We ran PBE0-D3(BJ)/SMD//B3LYP-D4 on the aqueous-phase scission of the Si-O linkage by HF in the Si(CH3)(OH)2-OSiH3 cluster representing a low-κ SiCOH dielectric (2 extra explicit H2O, [etchant] = 1 M, associative pathway) (remark: this method missed its lab check; the change with temperature is unreliable) and found that its log10 of the Eyring rate per bond in s⁻¹ (80 °C, 1 mol/L of etchant) is 1.0.
When the reaction Zn-O + HCl → Zn-Cl + H-O of one molecule with one Zn-O bond in amorphous Zn2SiO4 (at one 1.92 Å bond picked for a low transition state and for a low product, with the attacked Zn bonded to 4 O, and the leaving O to 1 Si and 2 Zn at angles of 94° and 153° to the bond) is calculated with PBE0-D3(BJ) on r²SCAN+rVV10 geometries (remark: a learned potential made the glass), the calculated gap of the cell at Γ (before the molecule comes) is 4.79 eV.
We ran PBEsol at r²SCAN's lattice on the nitrogen–scandium complex (N_i–Sc_Ga) in wurtzite GaN (defect charge -1, C1 point symmetry) (remark: the structure may be metastable in r2SCAN) and found that its bond length N-N (at the defect) is 1.438 Å.
We ran r²SCAN molecular dynamics on the recoil ejection of Si(OH) from the surface of Si0.5Ge0.5(100) with Si-bonded OH and Ge-bonded H on each dimer, placed on alternate sides of the row (single trajectory, recoil energy 7.605 eV, whole Si(OH) group kicked along the outward surface normal, 3 Si–Ge bonds to the surface, group's Si atom 2.10 Å below the topmost atom, 1.22 nm² cell, 0 K) and found that its kinetic energy of the Si(OH) along the normal (at 105.96 fs) is 1.00 eV and its kinetic energy of the Si(OH) along the normal (at 131.4 fs) is 0.78 eV.
We ran HSE06 hybrid DFT on C on O's site next to Ge on Ga's site in beta-Ga2O3 (C2/m) (charge 0, spin 1/2, on the Ga site with 4 O at a mean 1.84 Å and the O site with 3 Ga at a mean 1.87 Å, about C1 symmetry, nucleus: C with 1 Ge at 1.83 Å and 2 Ga at 1.89 to 1.93 Å, part of the defect and with the most spin) and found that its isotropic ¹³C hyperfine coupling a is 87.1 MHz, its axial ¹³C hyperfine coupling b (A∥ = a + 2b) is 71.1 MHz, its net spin on the atom (in its Voronoi cell) is 0.810 electrons, its net s spin on the atom (in its PAW sphere) is 0.026 electrons and its net p spin on the atom (in its PAW sphere) is 0.400 electrons.
When an In atom (with a share of the trapped electrons; neighbours O at 2.08, 2.25, 2.28, 2.28 and 2.29 Å; nearest metal In at 3.01 Å; 2.08 Å from the defect) at an O vacancy (charge 0; the missing O was bonded to 3 In and 1 Ga; nearest metals In at 2.0 Å, In at 2.1 Å, In at 2.1 Å, Ga at 2.3 Å and Ga at 4.0 Å) in amorphous indium gallium oxide with an atomic In:Ga ratio of 2:1 is calculated with LAK on r²SCAN geometries (remark: such values missed their lab check, which had only other elements; a learned potential made the glass; it may ionize in a larger cell), the quadrupole coupling C_Q of ¹¹⁵In is -174 MHz and the field-gradient asymmetry η is 0.81.
When SiH3 adsorbed on Si-terminated TaSi2(10-12) precovered with 11.8 Si per nm² (1.53 nm² cell) is calculated with optB88-vdW//rev-vdW-DF2 (remark: the same calculation in rev-vdW-DF2 missed its lab check on clean surfaces), the formation energy (against SiH4(g) and H2(g)) is -0.85 eV and the change in adsorption energy from the clean surface (positive if weaker) is -0.02 eV.
When an O atom (bonded to 1 In and 2 Zn; 2.84 Å from the defect) at an O vacancy holding one H (charge -1; as H on metal; the missing O was bonded to 4 Zn; nearest metals Zn at 1.6 Å, Zn at 1.8 Å, Zn at 1.8 Å, Zn at 2.3 Å and Zn at 3.1 Å) in amorphous oxide with a metal composition of In:Ga:Zn = 1:3:6 is calculated with HSE06 on r²SCAN geometries (remark: such values missed their lab check; a learned potential made the glass; metals trap two of the electrons, and in HSE06 such forms are almost never as stable as charge +1), the quadrupole coupling C_Q of ¹⁷O is 5.31 MHz.
We ran RPBE//rev-vdW-DF2 on the reaction Rh(C2H4)2(Cp)* → Rh(C2H4)(Cp)* + C2H4* on Rh(111) precovered with 5.1 O per nm² (slab area 1.57 × 10⁻¹⁴ cm² per cell) (remark: any barrier to entering the layer is left out; only an estimate, as no saddle converged) and found that its energy of the transition state relative to the gas-phase reactant is 1.78 eV.
When the fourth intermediate in the aqueous cleavage of the Si-N bond of Si(NH2)2(OH)-NH2 (a cluster model of silicon nitride) by HF with H3PO4 (3 further explicit waters, etchant at 1 mol/L, its parts already together, associative path; at this point: adduct) is calculated with B3LYP-D4/C-PCM, the Si-N distance (bond to the leaving group) is 1.907 Å, the Si-F distance (new bond) is 1.628 Å and the angle between the new bond and the bond to the leaving group is 89 degrees.
We ran HSE06 hybrid DFT on interstitial F near the interface of amorphous HfO2 on amorphous InGa3Zn2O8 (5.4 Å into the amorphous InGa3Zn2O8 from interface 1, bonded to 1 Ga at charge +1, bonded to 2 Zn at charge -1) (remark: one site in one model; this method missed its lab check) and found that its isotropic O-17 hyperfine coupling of the atom with the most spin (charge state 0) is -50.7 MHz.
We ran HSE06 on r²SCAN geometries on Se substituting for Ge at the 90° Shockley partial in Ge (Fd-3m) (Burgers vector 1/6⟨112⟩, line along ⟨110⟩, glide plane (111), core structure: glide set, with the double-period reconstruction, one defect per 16.1 Å of line) (remark: the same calculation in r2SCAN missed its lab check in Si; an electronic state is unsure) and found that its binding energy to the dislocation (positive if they attract, Fermi level at mid-gap, charge 0 at the core and +1 in the bulk) is 1.16 eV and its binding energy to the dislocation (positive if they attract, charge 0) is 1.41 eV.
When RuH2(PF3)4(ads) → RuH2(PF3)3(ads) + PF3(ads) on RuAl(100) (Al termination, H precoverage 13.6 nm⁻²) (slab area 1.61 × 10⁻¹⁴ cm² per cell) is calculated with optB88-vdW//rev-vdW-DF2 (remark: the same calculation in rev-vdW-DF2 missed its lab check on clean surfaces' barriers; an adsorbed state may be short-lived; it may split as it lands; only an estimate, as no saddle converged), the activation barrier from the adsorbed reactant is 0.56 eV.
We ran r²SCAN on PBEsol geometries on Ru randomly substituted for Al in Al3Sc (Pm-3m) (5.8 defects per 100 lattice sites, i.e. 8% of the Al sublattice) and found that its density of states at the Fermi level is 0.39 states/(eV atom).
We ran r2SCAN meta-GGA on TaN (P-62m) (ε-phase structure, in tension along [2-1-10], other stresses relaxed) and found that its true tensile stress (at 20.9% tensile strain) is 54.4 GPa, its true tensile stress (at 21.2% tensile strain) is 51.0 GPa and its true tensile stress (at 22.5% tensile strain) is 23.2 GPa.
We ran DFT (PBEsol) on cleavage on the (001) plane of FePt (P4/mmm) (L10 structure, cut between atomic planes 1.86 Å apart, with Fe outermost on one side and Pt on the other) (remark: not checked against measurements) and found that its relaxed work of separation (both faces together, in the 1×1 cell) is 5.15 J/m², its rigid work of separation (both faces together, unrelaxed) is 5.25 J/m², its peak traction (in rigid separation) is 35.1 GPa, its opening at the peak traction is 0.6 Å and its rigid work of separation per broken bond is 0.59 eV.